Compound & Space group & Theory & Result \\
\hline
hexagonal Dy3CuGeS7 & P63 & r²SCAN & maximum electromechanical coupling coefficient k_t² 24.8 %; d_33,max 64.6 pC/N; maximum longitudinal piezoelectric stress coefficient 1.76 C/m²; max. clamped-film piezoelectric constant e31,f 1.88 C/m²; g_33,max 238.3 mV m/N; maximum piezoelectric energy-harvesting FOM (e31,f)²/(ε_0ε_r) 17.8 GPa \\
orthorhombic RhO(OH) (rhodium(III) oxide hydroxide) & Pmn21 & r²SCAN & maximum electromechanical coupling coefficient k_t² 1.3 %; d_33,max 1.6 pC/N; maximum longitudinal piezoelectric stress coefficient 0.74 C/m²; max. clamped-film piezoelectric constant e31,f 0.54 C/m²; g_33,max 12.2 mV m/N; maximum piezoelectric energy-harvesting FOM (e31,f)²/(ε_0ε_r) 2.6 GPa \\
rhombohedral Ce5Sm2O13 & R3m & r²SCAN & maximum electromechanical coupling coefficient k_t² 0.6 %; d_33,max 4.3 pC/N; maximum longitudinal piezoelectric stress coefficient 0.58 C/m²; max. clamped-film piezoelectric constant e31,f 0.51 C/m²; g_33,max 19.2 mV m/N; maximum piezoelectric energy-harvesting FOM (e31,f)²/(ε_0ε_r) 1.1 GPa \\
monoclinic RaSrMg2S4 & Cm & r2SCAN+rVV10 & maximum electromechanical coupling coefficient k_t² 1.4 %; d_33,max 18.0 pC/N; maximum longitudinal piezoelectric stress coefficient 0.38 C/m²; max. clamped-film piezoelectric constant e31,f 0.74 C/m²; g_33,max 154.2 mV m/N; maximum piezoelectric energy-harvesting FOM (e31,f)²/(ε_0ε_r) 4.1 GPa \\
orthorhombic Hg(OH)F (mercury hydroxyfluoride) & Pmn21 & r2SCAN+rVV10 & maximum electromechanical coupling coefficient k_t² 0.8 %; d_33,max 9.0 pC/N; maximum longitudinal piezoelectric stress coefficient 0.28 C/m²; max. clamped-film piezoelectric constant e31,f 0.45 C/m²; g_33,max 67.7 mV m/N; maximum piezoelectric energy-harvesting FOM (e31,f)²/(ε_0ε_r) 1.6 GPa \\
orthorhombic B2O3 (diboron trioxide) & Fdd2 & r²SCAN & maximum electromechanical coupling coefficient k_t² 0.5 %; d_33,max 2.3 pC/N; maximum longitudinal piezoelectric stress coefficient 0.20 C/m²; max. clamped-film piezoelectric constant e31,f 0.24 C/m²; g_33,max 61.0 mV m/N; maximum piezoelectric energy-harvesting FOM (e31,f)²/(ε_0ε_r) 1.5 GPa \\
monoclinic Na2Sr2Ti4VSi2O16(PO4) & Pc & r²SCAN & maximum electromechanical coupling coefficient k_t² 4.9 %; d_33,max 8.2 pC/N; maximum longitudinal piezoelectric stress coefficient 1.19 C/m²; max. clamped-film piezoelectric constant e31,f 0.28 C/m²; g_33,max 47.7 mV m/N; maximum piezoelectric energy-harvesting FOM (e31,f)²/(ε_0ε_r) 0.5 GPa \\
LiSH & Cc & r²SCAN & maximum electromechanical coupling coefficient k_t² 1.8 %; maximum longitudinal piezoelectric stress coefficient 0.14 C/m²; max. clamped-film piezoelectric constant e31,f 0.15 C/m²; maximum piezoelectric energy-harvesting FOM (e31,f)²/(ε_0ε_r) 0.5 GPa; piezoelectric d coefficient for hydrostatic loading 3.1 pC/N \\
Rb6HgS4 & P63mc & r2SCAN+rVV10 & maximum electromechanical coupling coefficient k_t² 7.7 %; d_33,max 29.1 pC/N; maximum longitudinal piezoelectric stress coefficient 0.39 C/m²; max. clamped-film piezoelectric constant e31,f 0.40 C/m²; g_33,max 350.1 mV m/N; maximum piezoelectric energy-harvesting FOM (e31,f)²/(ε_0ε_r) 2.2 GPa \\
monoclinic NaOH (caustic soda) & Cm & r²SCAN & maximum electromechanical coupling coefficient k_t² 9.3 %; d_33,max 17.9 pC/N; maximum longitudinal piezoelectric stress coefficient 0.57 C/m²; max. clamped-film piezoelectric constant e31,f 0.50 C/m²; g_33,max 244.0 mV m/N; maximum piezoelectric energy-harvesting FOM (e31,f)²/(ε_0ε_r) 3.6 GPa \\
rhombohedral KNaNb2O6 (NKN) & R3 & r2SCAN+rVV10 & maximum electromechanical coupling coefficient k_t² 49.1 %; maximum longitudinal piezoelectric stress coefficient 7.63 C/m²; max. clamped-film piezoelectric constant e31,f 13.41 C/m²; maximum piezoelectric energy-harvesting FOM (e31,f)²/(ε_0ε_r) 110.7 GPa; piezoelectric d coefficient for hydrostatic loading 17.8 pC/N; minimum principal piezoelectric strain coefficient for a field along the polar axis 2.6 pC/N \\
orthorhombic InAlN2 & Pna21 & r²SCAN & maximum electromechanical coupling coefficient k_t² 4.3 %; d_33,max 5.4 pC/N; maximum longitudinal piezoelectric stress coefficient 1.20 C/m²; max. clamped-film piezoelectric constant e31,f 0.99 C/m²; g_33,max 49.4 mV m/N; maximum piezoelectric energy-harvesting FOM (e31,f)²/(ε_0ε_r) 9.5 GPa \\